Calculated properties

With r2SCAN's bands fitted to HSE06's (with spin-orbit coupling), we obtain for niningerite (MgS) (temperature: 300, bands: hse06, carriers: holes, doping: 19) an E_g of the adopted band structure in HSE06 with spin-orbit interaction of 3.80 eV. With r2SCAN's bands fitted to HSE06's (with spin-orbit coupling), we obtain for La3BiS6 [P21/m] (temperature: 900, bands: hse06, carriers: holes, doping: 19) an E_g of the adopted band structure in HSE06 with spin-orbit interaction of 1.75 eV. With r2SCAN's bands fitted to HSE06's (with spin-orbit coupling), we obtain for Ag2ZnSnTe4 [I-4] an E_g of the adopted band structure in HSE06 with spin-orbit interaction of 0.71 eV. Calculations on triclinic Ge2SeS [P-1, triclinic] with r2SCAN's bands fitted to HSE06's (with spin-orbit coupling) yield an E_g of the adopted band structure in HSE06 with spin-orbit interaction of 1.52 eV. Calculations on orthorhombic AuNa2P [Cmcm, orthorhombic] with r2SCAN's bands fitted to HSE06's (with spin-orbit coupling) yield an E_g of the adopted band structure in HSE06 with spin-orbit interaction of 0.67 eV. With r2SCAN's bands fitted to HSE06's (with spin-orbit coupling), we obtain for CuPt-ordered AlGaAs2 an E_g of the adopted band structure in HSE06 with spin-orbit interaction of 1.58 eV. With r2SCAN's bands fitted to HSE06's (with spin-orbit coupling), we obtain for kesterite ZnCu2SiS4 an E_g of the adopted band structure in HSE06 with spin-orbit interaction of 3.18 eV. With r2SCAN's bands fitted to HSE06's (with spin-orbit coupling), we obtain for tetragonal Lu2TeO6 [P42/mnm, tetragonal] an E_g of the adopted band structure in HSE06 with spin-orbit interaction of 4.71 eV. With r2SCAN's bands fitted to HSE06's (with spin-orbit coupling), we obtain for YSb3S6 [P21/m] an E_g of the adopted band structure in HSE06 with spin-orbit interaction of 1.49 eV. With r2SCAN's bands fitted to HSE06's (with spin-orbit coupling), we obtain for tetragonal In2AsP [P-4m2, tetragonal] an E_g of the adopted band structure in HSE06 with spin-orbit interaction of 0.81 eV. Calculations on YZrO3 [C2] with r2SCAN's bands fitted to HSE06's (with spin-orbit coupling) yield an E_g of the adopted band structure in HSE06 with spin-orbit interaction of 1.19 eV. With r2SCAN's bands fitted to HSE06's (with spin-orbit coupling), we obtain for GaCsS2-mC16 [C2/c, monoclinic] an E_g of the adopted band structure in HSE06 with spin-orbit interaction of 4.23 eV.